Calculated properties

GeAsS (C2/m)
functional: r²SCAN+D4
formation energy per atom: -0.2 eV atom⁻¹

RbNbBrCl5 (P1)
functional: r²SCAN+rVV10
formation energy per atom: -1.7 eV atom⁻¹

SbF3 (C2/c)
functional: r²SCAN+rVV10
formation energy per atom: -2.5 eV atom⁻¹
experiment: SbF3 (orthorhombic, Ama2): formation enthalpy = -915.5 kJ/mol (298 K)

Pd2AgH2 (I4/mmm)
functional: PBEsol
formation energy per atom: -0.1 eV atom⁻¹

Cs3Tl3WO6 (R3)
functional: r2SCAN
formation energy per atom: -1.6 eV atom⁻¹

GaSn2Br5 (P-1)
functional: r²SCAN+rVV10
formation energy per atom: -0.7 eV atom⁻¹

TlSbI4 (P21)
functional: HSE06+D3
formation energy per atom: -0.4 eV atom⁻¹

LiSr2SbO (P4/mmm)
functional: r2SCAN
formation energy per atom: -1.8 eV atom⁻¹

LiCu3O2 (Ibam)
functional: r2SCAN
formation energy per atom: -0.9 eV atom⁻¹

Zr3Cu3Sb4 (I-43d)
functional: r2SCAN
formation energy per atom: -0.3 eV atom⁻¹

Sr2IrAl (Amm2)
functional: r2SCAN
formation energy per atom: -0.4 eV atom⁻¹

Li2NiPb (F-43m)
functional: r2SCAN
formation energy per atom: -0.2 eV atom⁻¹